Computed values

1. (11-20) Zr3C surface (R-3m), 4.9 Å thick film: r2SCAN electronic DOS in a window of about ±0.2 eV centered on the Fermi energy 1.214 states/eV per atom
2. (100) Ta8W surface (I4/mmm), 14.7 Å thick film: PBEsol electronic DOS in a window of about ±0.2 eV centered on the Fermi energy 0.883 states/eV per atom
3. Mo4C3 (R3m): r2SCAN electronic DOS in a window of about ±0.2 eV centered on the Fermi energy 0.509 states/eV per atom
4. (010) copper germanium telluride surface (Imm2), 12.6 Å thick film: r2SCAN+SOC electronic DOS in a window of about ±0.2 eV centered on the Fermi energy 0.153 states/eV per atom
5. Hf2PdH2 (I4/mmm), (101) surface, 6.1 Å film: rMS-RPBEl electronic DOS in a window of about ±0.2 eV centered on the Fermi energy 0.651 states/eV per atom
6. Ca5Zn4Ge (P4/mmm): HSE06 electronic DOS in a window of about ±0.2 eV centered on the Fermi energy 0.519 states/eV per atom
7. Y3C, thin (11-20)-oriented layer, thickness: approx. 7 Å: HISS+SOC electronic DOS in a window of about ±0.2 eV centered on the Fermi energy 0.581 states/eV per atom
8. Mg4Pt2InAl (P-6m2), (11-20) surface, 4.5 Å film: HSEsol electronic DOS in a window of about ±0.2 eV centered on the Fermi energy 0.544 states/eV per atom